GaInO₄Zn (R3m, no. 160), cobalt on the indium site, ordered cell, defect charge +1, 1 unpaired e⁻, free-carrier scattering omitted, n_d = 1e20 cm⁻³, isotropic average by PBEsol (partly with r2SCAN force constants) + T-matrix and Boltzmann transport (remark: the same calculation in r2SCAN missed its lab check on dopants that give free carriers; the defect's scattering is probably a little low; leaves out scattering by the defect's spin or reorientation; the change in the bonds probably reaches beyond the atoms calculated; the real, disordered material conducts heat much less well; sensitive to a small gap between the defect's levels) => lattice thermal conductivity at room temperature with a boundary scattering length of 20 nm 4.87 W/(m·K), lattice thermal conductivity at room temperature with a boundary scattering length of 100 nm 8.39 W/(m·K), lattice thermal conductivity at room temperature with a boundary scattering length of 1000 nm 14.0 W/(m·K)
3C-CSi, tin on the carbon site, charge state +3, 3 unpaired electrons, free-carrier scattering neglected, defect concentration 1 × 10²⁰ cm⁻³ by PBEsol (partly with r2SCAN force constants) + T-matrix and Boltzmann transport (remark: the same calculation in r2SCAN missed its lab check on dopants that give free carriers; the defect's scattering is probably a little low; leaves out scattering by the defect's spin or reorientation; may not be converged in the phonon mesh; from a small supercell, whose images affect the defect strongly) => lattice thermal conductivity at room temperature with a boundary scattering length of 20 nm 27.1 W/(m·K), lattice thermal conductivity at room temperature with a boundary scattering length of 100 nm 57.0 W/(m·K), lattice thermal conductivity at room temperature with a boundary scattering length of 1000 nm 90.9 W/(m·K)